## amorphous Ga-Zn oxide (Ga:Zn = 2:1), Ga atom (bonded to 4 O; 3.74 Å from the defect) at interstitial H (charge -1; as a hydroxyl; nearest metals Ga at 2.4 Å, Zn at 2.7 Å, Ga at 2.8 Å, Ga at 3.0 Å and Ga at 3.0 Å)
r2SCAN results
remark: not checked against measurements; a learned potential made the glass; metals trap two of the electrons; without the cell's charged background, about 0.2 eV higher per unit of positive charge; with the core hole its sign may differ
ΔEB(Ga 1s, initial state) with respect to the pristine-film Ga average: -0.01 eV
initial-state contribution to the Ga 1s binding energy shift, referenced to the same atom with no defect present: -0.15 eV

## near-interface arsenic vacancy in the HfO2/In-terminated InAs(001) stack, 8.1 Å into the InAs from interface 1, the upper cation-terminated (001) face of InAs against HfO2, at a site bonded to 4 In
TASK results
remark: one site in one model; one charge is only metastable; the same calculation in HSE06 missed its lab check
thermodynamic charge-state transition energy (+3/+1) from the valence band top of InAs: -0.27 eV
thermodynamic charge-state transition energy (+2/+1) from the valence band top of InAs: -0.60 eV
thermodynamic charge-state transition energy (+1/0) from the valence band top of InAs: 0.61 eV
thermodynamic charge-state transition energy (-1/-2) from the valence band top of InAs: 1.28 eV

## a shorted capacitor of polar (Pca21) Hf0.5Zr0.5O2 (111) between Rh(111) electrodes, 6 cation planes thick, ordered alloy, fcc Rh strained to fit the film, abrupt single-domain model, polarization counted from cubic fluorite, with 1 O removed for each outermost cation at its top interface, polarized toward the top interface
LDA on r2SCAN+rVV10 geometries results
remark: not checked against measurements; includes any change in the interface's reconstruction
O extraction energy from the stoichiometric interface (μO from O2 at 0 K, no correction applied): 4.08 eV per O removed

## the reaction Ir(MeCp)(cod)* → Ir(cod)* + (MeCp)* on Ir(211) precovered with 1.1 (MeCp) per nm², 1.82 nm² cell, cod: 1,5-cyclooctadiene
harmonic transition-state theory on optB88-vdW//rev-vdW-DF2 results
remark: the same calculation in rev-vdW-DF2 missed its lab check on clean surfaces' barriers; an adsorbate's ring lies on the surface, and has nearly left its metal; may be too fast, as any rise to the separated fragments isn't counted
log10(kf/s⁻¹) at 200 °C: 10.2
log10(kf/s⁻¹) at 300 °C: 10.6
log10(kf/s⁻¹) at 400 °C: 11.0

## oxidation of Si(SiH3)3-H at its Si-H bond by H2O2 with added HF in aqueous solution (cluster model of Si), 3 further explicit waters, etchant at 1 mol/L, its parts already together, one-step oxidation
ωB97M-V/SMD//B3LYP-D4 results
remark: this method missed its lab check
Gibbs energy barrier at 25 °C measured from the free reactants (Si-H and O-O bond scission, Si-O and H-O bond formation, transfer of 4 H): 146.0 kJ/mol

## In-Ga-Zn oxide (amorphous, 1:4:1 metal atomic ratio), O atom (bonded to 2 In and 2 Ga; to 1 In, 2 Ga and 1 Zn without the defect; 3.00 Å from the defect) at an O vacancy (charge 0; the missing O was bonded to 1 In and 2 Ga; nearest metals In at 1.2 Å, Ga at 1.6 Å, Ga at 3.2 Å, Ga at 3.3 Å and Ga at 3.4 Å)
r2SCAN results
remark: such values missed their lab check; a learned potential made the glass; includes a lasting rearrangement of the glass
¹⁷O quadrupolar coupling constant C_Q: -4.65 MHz
asymmetry parameter of the nuclear quadrupole interaction: 0.83

## an N vacancy near the interface of SiO2 on the polar faces of GaN, 5.9 Å into the GaN from interface 2, the N face, (000-1), of GaN against SiO2, at a site bonded to 4 Ga
r2SCAN results
remark: one site in one model; not converged with the cell's size; the same calculation in HSE06 missed its lab check
effective Hubbard correlation energy U of the defect at charge +2: -0.04 eV

## gas-phase dissociative ionization of TiCl4(thf) forming atomic Cl⁺ and the neutral THF adduct TiCl3(thf) plus 2 e⁻, thf: tetrahydrofuran
PBE0-D3(BJ)//ωB97X-D3(BJ) results
remark: not checked against measurements
minimum energy thermochemically required for the reaction at 0 K: 16.02 eV

## amorphous indium-zinc oxide (2:1 In:Zn), In atom (bonded to 6 O; 3.61 Å from the defect) at two interstitial H from a split H2 (charge 0; as one H on metal and a hydroxyl; the metals nearest to either H are Zn at 1.6 Å, Zn at 2.4 Å, In at 2.5 Å, Zn at 2.6 Å and In at 2.7 Å)
r2SCAN results
remark: such values missed their lab check, which had only other elements; a learned potential made the glass
¹¹⁵In C_Q: -192 MHz
asymmetry parameter of the nuclear quadrupole interaction: 0.87

## the reaction MoOCl4* → MoOCl3* + Cl* on Mo(110) precovered with 10.7 O per nm², 1.12 nm² cell
optB88-vdW//rev-vdW-DF2 results
remark: this method puts whole depositions too far uphill; the layer rearranges into a higher form than its reference, and a lower one may exist; a pose with a barely broken bond is lower; an adsorbed state may be short-lived; it may split as it lands; a ligand has nearly left the adsorbed molecule; the layer has a lower arrangement that the search missed
ΔEr (each adsorbed species calculated separately): -1.43 eV

## H-terminated Si(111) except at the reaction site, reaction I* + H* → HI(g) (recombinative desorption) at two neighbouring top atoms (Si-I and Ge-H), 1.15 nm² cell
r2SCAN+rVV10 results
zero-point correction to ΔE_rxn, to the separated products: -0.09 eV

## α-cristobalite SiO2(101) with 4.9 single silanols per nm², band of the Si-O stretch of OH bonded to Hf and Si (one mode per cell) at the reacting site after the step O-HfCl3* + H2S → O-HfCl2(SH)* + HCl (earlier: HfCl4 binds at O-H and loses Cl as HCl), 1.6 nm² cell
r2SCAN+rVV10 results
remark: the product may have lower forms
average length of the stretching bonds: 1.677 angstrom
longitudinal Cartesian force constant between the bonded atoms: 18.5 eV/Å²

## aqueous oxidation of the Si-Si bond of Si(OH)3-SiH2CH3 (a cluster model of carbon-doped silicon) by peracetic acid, 3 further explicit waters, etchant at 1 mol/L, multistep oxidation
ωB97M-V/SMD//B3LYP-D4 results
remark: this method missed its lab check
activation free energy at 25 °C (largest rise from the reactants or any earlier minimum): 73.8 kJ/mol
log10 of the Eyring rate constant per bond (s⁻¹) at 25 °C and 1 M etchant: -0.1
Eyring log(k2/M⁻¹ s⁻¹) per bond at 25 °C and infinite dilution: -0.1

## gas-phase ligand exchange between HfI4 and Ga(CH3)3 to form Hf(CH3)I3 and Ga(CH3)2I
collision-limit rate theory on ωB97M-V//ωB97X-D3(BJ) results
remark: not checked against measurements; no saddle was found, and the real rate may be far lower
log10 of an upper bound on the fraction of collisions that lead to reaction at 100 °C in the high-pressure limit: -0.4
log10 of an upper bound on the fraction of collisions that lead to reaction at 200 °C in the high-pressure limit: -0.2
log10 of an upper bound on the fraction of collisions that lead to reaction at 300 °C in the high-pressure limit: -0.1
log10 of an upper bound on the fraction of collisions that lead to reaction at 400 °C in the high-pressure limit: -0.1

## dimerized Ge(100)-(2×1) slab with one Ge–SH and one Ge–H bond per dimer (all Ge–SH on the same side of the row), band of the rock of CH3 bonded to Si (mixed with the antisymmetric Si-C stretch of CH3 bonded to Si; bend of SH bonded to Ge; the 2nd highest in wavenumber of 3 such; 2 modes per cell) at the reacting site after the step S-H* + SiMe3(NMe2) → S-SiMe3* + HNMe2, 1.3 nm² cell
r2SCAN+rVV10 results
remark: the product may have lower forms
ν̃_harm of the band's lowest-wavenumber component: 754 cm-1
harmonic frequency ω of the band's highest-frequency mode: 759 cm-1

## molecular O2 trapped interstitially in an amorphous In/Ga/Zn oxide, In:Ga:Zn = 2:1:2, at a site beside a void where it rests at charge 0 as a triplet O2 molecule, with O bonded to no metal, and O bonded to no metal
HISS results
remark: a learned potential made the glass; not checked against measurements, and a related check on crystals missed; one site in one model; includes a lasting rearrangement of the glass
U_eff: -0.77 eV